DFT results

(001) superlattice composed of the perovskites SrTiO3 and SrZrO3, 3/1 superlattice, fully relaxed, space group Pc, pseudocubic axes with a ≤ b, single domain, 0 K, clamped strain by r2SCAN+rVV10 with PBEsol's Born charges and ε∞ (remark: this method missed its lab check; the cell is polar, so this may be a frozen ferroelectric's response; its symmetry isn't settled; omits the quantum motion that keeps real SrTiO3 non-polar) -> permittivity between fields of ±1 MV/cm (normal to the layers) 86.2, polarization induced by 1 MV/cm (normal to the layers, in the stiffer sense) 7.50 μC/cm², energy density stored at 1 MV/cm (normal to the layers, in the stiffer sense) 3.66 J/cm³, polarization induced by 1 MV/cm (normal to the layers, in the softer sense) 7.59 μC/cm², energy density stored at 1 MV/cm (normal to the layers, in the softer sense) 3.76 J/cm³
anatase TiO2 with 1 Y for Ti and 1 interstitial Li in 16 formula units, lowest arrangement found, stress-free, space group P1, the ideal anatase cell's axes a ≤ b, single domain at 0 K and fixed strain by DFT (LDA) (remark: the same calculation in r2SCAN+rVV10 missed its lab check; seems to include a switch that may be irreversible; the cell is polar, so this may be a frozen ferroelectric's response) -> permittivity between fields of ±1 MV/cm (along b) 83.9, polarization induced by 1 MV/cm (along b, in the stiffer sense) 5.57 μC/cm², energy density stored at 1 MV/cm (along b, in the stiffer sense) 2.64 J/cm³, polarization induced by 1 MV/cm (along b, in the softer sense) 9.11 μC/cm², energy density stored at 1 MV/cm (along b, in the softer sense) 2.65 J/cm³
(Bi, H) co-doped rutile TiO2 (1 Ti-site Bi and 1 interstitial H in 16 f.u.), stress-free P1 phase, most stable arrangement tested, ideal rutile frame with a ≤ b, single-domain state at fixed strain and 0 K by r2SCAN+rVV10 with PBEsol's Born charges and ε∞ (remark: this method missed its lab check; the rutile cell can't hold a distortion that may lower it; functionals disagree on how polar it is; the cell is polar, so this may be a frozen ferroelectric's response; undoped rutile TiO2 comes out much too soft) -> permittivity between fields of ±1 MV/cm (along c) 276, polarization induced by 1 MV/cm (along c, in the stiffer sense) 19.49 μC/cm², energy density stored at 1 MV/cm (along c, in the stiffer sense) 8.28 J/cm³, polarization induced by 1 MV/cm (along c, in the softer sense) 29.27 μC/cm², energy density stored at 1 MV/cm (along c, in the softer sense) 11.60 J/cm³
rutile TiO2 codoped with 1 Sc_Ti and 1 Cl_O per 16 f.u., most stable configuration found, fully relaxed cell, monoclinic Cm, parent rutile axes with a ≤ b, monodomain, constant strain, T = 0 K by r2SCAN+rVV10 with PBEsol's Born charges and ε∞ (remark: this method missed its lab check; the rutile cell can't hold a distortion that may lower it; the cell is polar, so this may be a frozen ferroelectric's response; undoped rutile TiO2 comes out much too soft) -> permittivity between fields of ±1 MV/cm (along c) 138, polarization induced by 1 MV/cm (along c, in the stiffer sense) 11.96 μC/cm², energy density stored at 1 MV/cm (along c, in the stiffer sense) 5.81 J/cm³, polarization induced by 1 MV/cm (along c, in the softer sense) 12.31 μC/cm², energy density stored at 1 MV/cm (along c, in the softer sense) 5.99 J/cm³
(001) superlattice composed of the perovskites BaTiO3 and BaZrO3, 1 and 1 cation planes in turn, stress-free, space group Amm2, pseudocubic axes a ≤ b, single domain at 0 K and fixed strain by DFT-PBEsol (remark: the same calculation in r2SCAN+rVV10 missed its lab check; the cell is polar, so this may be a frozen ferroelectric's response; its symmetry isn't settled) -> permittivity between fields of ±1 MV/cm (normal to the layers) 62.0, polarization induced by 1 MV/cm (normal to the layers) 5.40 μC/cm², energy density stored at 1 MV/cm (normal to the layers) 2.67 J/cm³
perovskite cell of 8 BaTiO3 units with co-substitution of 1 Ba by La and 1 Ti by Al, one special quasirandom structure, stress-free geometry, space group R3m, pseudocubic a ≤ b ≤ c, mechanically clamped single domain at 0 K by DFT-PBEsol (remark: the same calculation in r2SCAN+rVV10 missed its lab check; seems to include a switch that may be irreversible; the cell is polar, so this may be a frozen ferroelectric's response) -> permittivity between fields of ±1 MV/cm (along c) 219, polarization induced by 1 MV/cm (along c, in the stiffer sense) 6.56 μC/cm², energy density stored at 1 MV/cm (along c, in the stiffer sense) 2.99 J/cm³, polarization induced by 1 MV/cm (along c, in the softer sense) 32.08 μC/cm², energy density stored at 1 MV/cm (along c, in the softer sense) 6.14 J/cm³
La/Sb co-substituted anatase TiO2 with 1 La and 1 Sb on the Ti sublattice per 16 f.u., lowest-energy configuration located, no residual stress, space group Pm, ideal anatase a ≤ b, single domain, 0 K, constant-strain (clamped) conditions by DFT (LDA) (remark: the same calculation in r2SCAN+rVV10 missed its lab check; functionals give different space groups; the cell is polar, so this may be a frozen ferroelectric's response) -> permittivity between fields of ±1 MV/cm (along b) 63.6, polarization induced by 1 MV/cm (along b) 5.55 μC/cm², energy density stored at 1 MV/cm (along b) 2.34 J/cm³
Zr-substituted Ruddlesden-Popper Sr5Ti4O13 (1 Zr on Ti sites per 2 f.u.), stress-free, space group C2, the ideal Ruddlesden-Popper cell's axes a ≤ b, single domain at 0 K and fixed strain by r2SCAN+rVV10 with PBEsol's Born charges and ε∞ (remark: this method missed its lab check; functionals disagree on whether it's polar) -> permittivity between fields of ±1 MV/cm (along a) 144, polarization induced by 1 MV/cm (along a) 12.69 μC/cm², energy density stored at 1 MV/cm (along a) 4.56 J/cm³
(111) superlattice composed of the perovskites BaTiO3 and BaSnO3, 3 and 1 cation planes in alternation, σ = 0 cell, space group C2, pc a ≤ b ≤ c, monodomain, clamped, 0 K by DFT-PBEsol (remark: the same calculation in r2SCAN+rVV10 missed its lab check; functionals disagree on whether it's polar; the cell is polar, so this may be a frozen ferroelectric's response) -> permittivity between fields of ±1 MV/cm (normal to the layers) 83.5, polarization induced by 1 MV/cm (normal to the layers) 7.30 μC/cm², energy density stored at 1 MV/cm (normal to the layers) 3.30 J/cm³
(111) superlattice composed of the perovskites SrZrO3 and BaZrO3, 1 and 1 cation planes in turn, stress-free, space group Pmn21, pseudocubic axes a ≤ b ≤ c, single domain at 0 K and fixed strain by DFT (LDA) (remark: not checked against measurements; the cell is polar, so this may be a frozen ferroelectric's response) -> permittivity between fields of ±1 MV/cm (normal to the layers) 39.6, polarization induced by 1 MV/cm (normal to the layers) 3.42 μC/cm², energy density stored at 1 MV/cm (normal to the layers) 1.71 J/cm³
perovskite cell of 8 BaTiO3 units with co-substitution of 2 Ba by Sr and 2 Ti by Hf, a single quasirandom cell relaxed at zero stress, Cm, a ≤ b ≤ c in the pseudocubic frame, one domain at 0 K, clamped strain by DFT (LDA) (remark: the same calculation in r2SCAN+rVV10 missed its lab check; seems to include a switch that may be irreversible; the cell is polar, so this may be a frozen ferroelectric's response) -> permittivity between fields of ±1 MV/cm (along b) 172, polarization induced by 1 MV/cm (along b, in the stiffer sense) 5.25 μC/cm², energy density stored at 1 MV/cm (along b, in the stiffer sense) 2.47 J/cm³, polarization induced by 1 MV/cm (along b, in the softer sense) 24.95 μC/cm², energy density stored at 1 MV/cm (along b, in the softer sense) 5.73 J/cm³
periodic (001) heterostructure of alternating B1-phase MgO and BeO layers, 2 and 1 cation planes in turn, stress-free, space group Cm, pseudocubic axes a ≤ b, single domain at 0 K and fixed strain by DFT-PBEsol (remark: not checked against measurements; the rock-salt cell is probably only metastable; functionals give different forms of the rock-salt cell; functionals disagree on how polar it is; r2SCAN+rVV10 misses the rise in permittivity seen in real (Be,Mg)O films) -> permittivity between fields of ±1 MV/cm (normal to the layers) 9.17, polarization induced by 1 MV/cm (normal to the layers) 0.72 μC/cm², energy density stored at 1 MV/cm (normal to the layers) 0.36 J/cm³